First-principles data

| formula | symmetry | system | theory | result |
|---|---|---|---|---|
| In1 Mg1 Pd6 | P4/mmm | - | r²SCAN | elastic stiffness coefficient c33 171.7 GPa; elastic stiffness coefficient c44 66.40 GPa; Poisson's ratio (Voigt–Reuss–Hill average) 0.388; isotropic aggregate VP 4.397 km/s; transverse elastic wave velocity in the polycrystal 1.883 km/s; Debye temperature from elastic constants 253.6 K |
| Al1 Ir1 O4 | Pmmm | 50% unlike-species pairs, Pmmm ordering | GGA-PBEsol | relative energy vs. I41md ordering 57.19 meV/atom; Poisson's ratio (Voigt–Reuss–Hill average) 0.302; isotropic aggregate VP 7.071 km/s; transverse elastic wave velocity in the polycrystal 3.764 km/s; Debye temperature from elastic constants 584.9 K |